formula & space group & system & theory & remark & result \\
\hline
C & Fd-3m & Tc on C's site, charge 0, spin 1/2, about D2d symmetry, nucleus: C with 4 C at 1.52 to 1.55 Å, 3.92 Å from the atom with the most spin, mean of 4 alike & DD-PBE0 on HSE06 geometries & - & carbon-13 contact hyperfine coupling 3.74 MHz; axial component b of the carbon-13 hyperfine tensor (A∥ = a + 2b) 0.74 MHz; atomic spin population (Voronoi partitioning) 0.004 electrons \\
ferroelectric orthorhombic HfO₂ & - & F-F pair (F_O–F_O), charge +1, spin 1/2, on the O site with 3 Hf at a mean 2.10 Å and the O site with 3 Hf at a mean 2.10 Å, about C1 symmetry, nucleus: F with 3 Hf at 2.14 to 2.31 Å, part of the defect, 2.31 Å from the atom with the most spin & HSE06 & this charge is never the stable one; the electron may be partly the host's own & atomic spin population (Voronoi partitioning) 0.072 electrons; local s-channel spin population (PAW-sphere projection) 0.002 electrons; PAW-sphere p spin population of the atom 0.012 electrons \\
clean Al(111) & - & ordered monolayer of the sulfonic acid C18H38O3S (R-SO3H → RSO3* + ½ H2, R = octadecyl), 1-molecule cell, 3.63 molecules/nm² & optB88-vdW on rev-vdW-DF2 geometries & not checked against measurements; a thicker slab binds a little more weakly & reaction energy per molecule relative to the uncoated surface and gas-phase molecules (negative = favorable) -4.38 eV \\
amorphous Ga-Zn-O with Ga:Zn = 5:1 & - & Ga atom (neighbours O at 1.82, 1.90 and 1.93 Å; H at 1.54 Å; nearest metal Zn at 3.05 Å; 1.54 Å from the defect) at an O vacancy with one H 2.8 Å away (charge -1; as H on metal; the missing O was bonded to 3 Ga; the metals nearest to the vacant site are Ga at 1.5 Å, Ga at 1.6 Å, Ga at 2.3 Å, Ga at 2.9 Å and Ga at 3.1 Å) & HSE06 ΔSCF on r²SCAN geometries & not checked against measurements; a learned potential made the glass; metals trap two of the electrons; without the cell's charged background, about 0.2 eV higher per unit of positive charge & gallium 2p core-level binding energy minus its mean value in the film without defects -0.75 eV \\
α-cristobalite SiO₂(101) surface with 4.9 F atoms per nm² & - & C atom (in C2H6N; bonded to 3 H and N; one of 2 alike) of reacted ZrCp(NMe2)3 (split into C9H17FN2Zr (with F from the slab, with no bond to the surface) and C2H6N (on Si)), adsorbed at an areal density of 0.61/nm² & r²SCAN+rVV10 & other products may be lower & d_min(C–H) 1.09 angstrom; longest C–H bond 1.10 angstrom; bond distance R(C–N) 1.46 angstrom; height h above the top non-H atom of the adsorbate-free slab 0.8 angstrom \\
amorphous In₂O₃ (a-In₂O₃) & - & O atom (bonded to 4 In; 2.70 Å from the defect) at an O vacancy holding two H (charge 0; as two H on metals; the missing O was bonded to 4 In; nearest metals In at 2.0 Å, In at 2.2 Å, In at 2.3 Å, In at 2.4 Å and In at 3.3 Å) & LAK on r²SCAN geometries & such values missed their lab check; a learned potential made the glass & nuclear quadrupole coupling constant C_Q of ¹⁷O -1.66 MHz \\
amorphous InGaZnO₄ cooled from the melt at 3 K/ps & - & O atom (neighbours Zn at 1.86 Å (which has 4 O), Ga at 1.88 Å (4 O), Ga at 2.00 Å (5 O); 3.58 Å from the defect) at an O vacancy with one H 2.3 Å away (charge -1; as H on metal; the missing O was bonded to 2 In and 1 Ga; the metals nearest to the vacant site are Ga at 1.4 Å, In at 1.8 Å, In at 2.2 Å, Ga at 3.3 Å and Zn at 3.5 Å) & HSE06 on r²SCAN geometries & such values missed their lab check; a learned potential made the glass; metals trap two of the electrons, and in HSE06 such forms are almost never as stable as charge +1 & nuclear quadrupole coupling constant C_Q of ¹⁷O 3.25 MHz; quadrupolar asymmetry 0.28 \\
bare WC(0001), ending in W & - & ordered monolayer of the thiol C12H26S (R-SH → RS* + ½ H2, R = dodecyl), 2-molecule cell, 5.47 molecules/nm² & rev-vdW-DF2 & - & number of gauche defects in the tails 0 per cell; average number of bonds anchoring the adsorbate to the surface 3 per molecule; average distance from the adsorbate's S to the surface W atoms it is bonded to 2.46 angstrom \\
GaAs & No. 216 & substitutional P on the As site at the As core of a Lomer dislocation, Burgers vector 1/2⟨110⟩, line along ⟨110⟩, glide plane (001), core structure: 5/7 ring, one defect per 16.0 Å of line & r2SCAN & the crystal between the cell's cores is strongly sheared & shortest interatomic distance to P at the core in charge state 0 2.29 angstrom; Löwdin atomic charge of P at the dislocation core (defect charge state 0) -0.07 e; lowest-energy site to core center distance (q = 0) 4.3 angstrom; ΔV/V (Voronoi) of its most favorable site in the clean core (q = 0) -10.4 % \\
bare Si(001) slab with the (2×1) reconstruction & - & band of the wag of GeH2 bonded to two Ge (one mode per cell) at the reacting site after the step Ge2H6(g) → Ge2H5* + H* (at the two atoms of one dimer (bare Ge and bare Ge)), 2.4 nm² supercell & PBEsol & not checked against measurements; the product may have lower forms & IR intensity per cell with the field normal to the surface 3.9 km/mol \\
Ta₂N & No. 162 & Zn diffusion via vacancies, Ta-site substitutional–vacancy pair, vacancy also on the Ta site & r2SCAN & not checked against measurements; activation energies built on it missed their lab check & migration energy in the (001) plane 3.58 eV; upper-bound activation energy for migration in three dimensions 3.87 eV; highest transition-state energy among the impurity hops, referenced to the ground-state impurity–vacancy complex 0.41 eV \\
gaseous c-C3F6 & - & name: hexafluorocyclopropane & binary-encounter-Bethe (BEB) theory on G0W0 levels//ωB97X-D3(BJ) & this method missed its lab check & maximum total ionisation cross section by electron impact 11.3 Å² \\
Mo(N(CH₃)₂)4* → Mo(N(CH₃)₂)3* + N(CH₃)₂* step on Al-covered Mo(110) (14.3 Al atoms per nm²) & - & 1.75 nm² surface supercell & harmonic transition-state theory on optB88-vdW//rev-vdW-DF2 & the same calculation in rev-vdW-DF2 missed its lab check on clean surfaces' barriers; the path may rise further; only an estimate, as no saddle converged; may be too fast, as any rise to the separated fragments isn't counted & log10 k_fwd (s⁻¹) at 200 °C 6.7; log10 k_fwd (s⁻¹) at 300 °C 7.7; log10 k_fwd (s⁻¹) at 400 °C 8.4; log10 of the reactive sticking coefficient at 300 °C -0.6 \\
β-ZrF₄ (100) surface & - & ligand transfer F* + SiCl4 → Cl* + SiFCl3, which hands Cl to a top Zr atom (originally bonded to 6 F; already with 2 Cl in place of as many F), surface unit cell of 1.54 nm² & r²SCAN+rVV10 & - & ZPE correction to the activation energy from the adsorbed state -0.01 eV; change in zero-point energy from the separated reactants to the transition state 0.01 eV; zero-point energy contribution to the adsorption energy prior to reaction 0.02 eV \\
Si₀.₇₅Ge₀.₂₅(001) channel strained to Si with HfO₂/SiO₂ as gate dielectric & - & added O atom (bonded to 1 H at 0.96 Å and 1 Si at 1.67 Å with an angle of 114°; 0.1 Å into the amorphous SiO2 from the Si0.75Ge0.25/SiO2 interface at the channel's upper face) at an O vacancy with added H and OH (charge 0; 0.2 Å into the amorphous SiO2 from the Si0.75Ge0.25/SiO2 interface at the channel's upper face) in a stack & r²SCAN ΔSCF on HSE06 geometries & atoms' shifts narrowly missed their lab check; one small model of the interface; the alloy is an ordered stand-in & O 1s core-electron binding energy (CEBE) minus its mean inside the amorphous SiO₂ on the channel's top face without the defect -0.04 eV \\
an O vacancy near the interface of SiO2 on the polar faces of Al0.25Ga0.75N & - & 1.1 Å into the amorphous SiO2 from interface 2, the N face, (000-1), of Al0.25Ga0.75N against SiO2, total charge 0, reaction: Si-Si + a free H atom → Si• + H-Si, or a bridge of H & RPBE & one path at one site in one model; not checked against measurements & E_initial (ref. neutral site + isolated H atom) 0.27 eV; saddle-point energy relative to the neutral site and a free H atom 0.45 eV; final-state energy vs. neutral site plus a gas-phase H atom -0.93 eV \\
homogeneous gas-phase protolytic reaction between CoCl₂ and HCOOH producing Co(HCOO)Cl and HCl & - & - & ωB97M-V//ωB97X-D3(BJ) & this method missed its lab check on transition metals' reaction enthalpies & ΔH_r(T = 298 K) 3.1 kJ mol⁻¹; reaction free energy ΔG at 100 °C and 1 bar 7.0 kJ mol⁻¹; reaction free energy ΔG at 200 °C and 1 bar 7.8 kJ mol⁻¹; reaction free energy ΔG at 300 °C and 1 bar 8.5 kJ mol⁻¹; reaction free energy ΔG at 400 °C and 1 bar 9.1 kJ mol⁻¹ \\
Ge(111), with one H on each top Ge atom & - & etch step (*Ge)2Ge(OH)2 + H2O(g) → (*Ge)Ge(OH)3 + *GeH (H2O breaking the Ge-Ge back bond; once the site has reacted with 1 H2O), 1.25 nm² cell & HSE06-D3(BJ)//r²SCAN+rVV10 with a ωB97M-V cluster correction & not checked against measurements & reactant adsorption energy (negative if bound) -0.44 eV; reaction energy from separated reactants to product 0.14 eV \\
Cu & Fm-3m & Ir on Cu's site, 108-site supercell & r2SCAN & - & Ir Bader charge -0.69 e; shortest Ir-Cu interatomic distance 2.56 angstrom; Ir off-site displacement 0.00 angstrom; Ir coordination number (CN) 12; defect relaxation volume 4.3 Å3; isotropic elastic dipole P_iso 4.3 eV \\
rutile SnO₂ & No. 136 & substitutional Co on the Sn site (Co_Sn), charge -1, spin 2, about D2h symmetry, nucleus: Sn with 6 O at 2.04 to 2.09 Å, 3.15 Å from the atom with the most spin, mean of 2 alike & r²SCAN on HSE06 geometries & the isotropic part lacks core polarization & ¹¹⁹Sn isotropic hyperfine parameter 55.5 MHz; anisotropic part (A∥ − a)/2 of the ¹¹⁹Sn hyperfine interaction 0.53 MHz \\
fluorinated wurtzite ZnO(10-10), with 11.9 F per nm² & - & F atom (in ClF; bonded to Cl) of reacted ClF3 (split into ClF2 (on O and Zn) and F (on Zn)), coverage 0.75 per nm² & r²SCAN+rVV10 & the surface is metastable, as it has a lower form; other products may be lower & bond distance R(F–Cl) 1.66 angstrom; height h above the top non-H atom of the adsorbate-free slab 0.1 angstrom \\
Si-Si back-bond oxidation of edge SiH₂-Si on an H-saturated Si10 cluster mimicking a (100) silicon face, by H₂O₂ and HCl in water & - & 3 more explicit waters, c(etchant) = 1 mol/L, etchant preassembled, oxidation in one step & ωB97M-V/SMD//B3LYP-D4 & this method missed its lab check & G_rel of the reactant complex (RC) at 25 °C, with the infinitely separated reactants set to zero 27.5 kJ mol⁻¹; relative Gibbs energy of the TS referenced to separated reactants (2 Si-O bonds formed, Si-Si bond broken, O-O bond broken, 2 H transferred, 25 °C) 130.4 kJ mol⁻¹; Gibbs free energy of the product complex relative to the separated reactants at 25 °C -448.3 kJ mol⁻¹ \\
hydroxylated hexagonal La2O3(0001), with 10.0 OH per nm² & - & Cl atom (in Cl5Si2; bonded to Si; accepting an H bond from O; one of 4 alike) of the adsorbed product of the step O-H* + Si2Cl6 → O-Si(SiCl3)Cl2* + HCl (SiCl3 = trichlorosilyl), coverage 0.83 per nm² & r²SCAN on r²SCAN+rVV10 geometries & one of several forms of this termination; the surface is metastable, as it has a lower form; the product may have lower forms; a little less sure, as it converged slowly & Bader charge of Cl with the core hole (hole charge included) 0.00 e; ΔN_Bader of the adsorbate (core-hole state minus ground state, overestimates charge transfer) 0.13 \\
cubic Y₂O₃ & No. 206 & H-O pair (Hᵢ–Oᵢ), charge +1, C1 symmetry, local vibrational mode: the 3rd highest of 4, mainly a stretch of O-O & RPBE at r²SCAN's lattice & its lab check passed, but had no case like this; the structure may be metastable in r2SCAN & harmonic wavenumber 871 cm^-1 \\
entrance-channel complex of the gas-phase MoHCl₄ + BH₃ → MoH₂Cl₃ + BH₂Cl exchange reaction & - & spin multiplicity 2 & PW6B95-D3(BJ)//ωB97X-D3(BJ) (ωB97X-V for some structures) & not checked against measurements & ΔH(298 K) relative to separated reactants -84.4 kJ mol⁻¹ \\
non-crystalline GeSe & - & reaction Ge-Ge + NH3 → Ge-NH2 + H-Ge of one molecule with one Ge-Ge bond, at the first-order saddle point, one 2.64 Å Ge–Ge bond taken as typical, attacked Ge bonded to 2 Se and 1 Ge, leaving Ge to 2 Se and 2 Ge angled at 109°, 111°, 131° from the bond & r²SCAN+rVV10 & a learned potential made the glass; other bonds change too & imaginary-mode wavenumber with the rest of the host held rigid 531 cm^-1; Ge–Ge distance between the attacked center and the leaving atom 3.23 angstrom; distance from the molecule-derived N to the attacked Ge site 1.90 angstrom; distance between the attacking molecule's nitrogen and the transferring hydrogen 1.61 angstrom; distance of the transferred hydrogen atom from the leaving germanium atom 1.62 angstrom \\
a shorted capacitor of polar (Pca21) Hf0.5Zr0.5O2 (001) between Mo(110) electrodes & - & 8 cation planes thick, ordered alloy, bcc Mo strained to fit the film, abrupt single-domain model, polarization counted from cubic fluorite, with Sc in place of all the outermost cations and 1/2 O removed for each outermost cation at its top interface & RPBE on r²SCAN+rVV10 geometries & not checked against measurements & difference in average electron barrier height of the two interfaces (polarization up minus down) -0.82 eV; energy difference between polarization states (up minus down) -0.41 J m⁻² \\
non-crystalline In–Ga–Zn oxide with [In]:[Ga]:[Zn] = 2:1:2 & - & O atom (bonded to 3 In and 1 Zn; 2.72 Å from the defect) at two interstitial H from a split H2 (charge 0; as one H on metal and a hydroxyl; the metals nearest to either H are Zn at 1.6 Å, In at 2.7 Å, In at 2.8 Å, Zn at 2.8 Å and In at 3.1 Å) & HSE06 on r²SCAN geometries & such values missed their lab check; a learned potential made the glass & nuclear quadrupole coupling constant C_Q of ¹⁷O -3.05 MHz \\
interfacial diffusion of Mn at the Cu(111)/TaN(0001) coincidence interface with N-terminated WC-type TaN & - & lattices matched 4:3 by surface cells, in-plane rotation 30°, TaN lattice strained to fit by -0.6% and -0.6% & r2SCAN & this method missed its lab check; an idealized interface & activation energy for migration of the Mn–vacancy pair on Cu sites along [1̄01] 0.80 eV; activation energy for migration of the Mn–vacancy pair on Cu sites along [12̄1] 0.80 eV \\
hydroxyl-terminated α-Al₂O₃(0001) (bridging OH, 15.3 nm⁻²) & - & ordered monolayer of the silanetriol C6H3F5O3Si (O-H* + R-Si(OH)3 → O-Si(OH)2R* + H2O, R = pentafluorophenyl), 1-molecule cell, 2.56 molecules/nm² & BEEF-vdW on rev-vdW-DF2 geometries & not checked against measurements; the silanes aren't cross-linked & reaction energy per molecule relative to the uncoated surface and gas-phase molecules (negative = favorable) -0.10 eV \\
GaSb & - & substitutional Cu on the Ga site (Cu_Ga), charge -2, atom: Sb with 1 Cu at 2.52 Å and 3 Ga at 2.63 Å, 2.5 Å from the defect & r²SCAN ΔSCF & such values missed their lab check, which had only other elements; one k-point can split like atoms by about 0.3 eV & Sb 3d core-level shift relative to the perfect crystal -0.75 eV; initial-state term of ΔE_B(Sb 3d) (defective minus perfect crystal) -0.77 eV; ΔE_B(Sb 3d) due to final-state effects (vs. the pristine host) 0.02 eV \\
interstitial H near the Ge(001)/SiO₂ interface & - & 1.0 Å inside a-SiO₂ from interface 2, O coordination number 1 (q = +1) and 1 (q = -1) & r2SCAN & one site in one model; shallow levels aren't counted; the H stays a proton, with its electrons on the stack's own atoms & energetically favored charge state with E_F at the VBM of germanium 1 e; defect charge state with the Fermi level at the Ge conduction band edge 0.00 e \\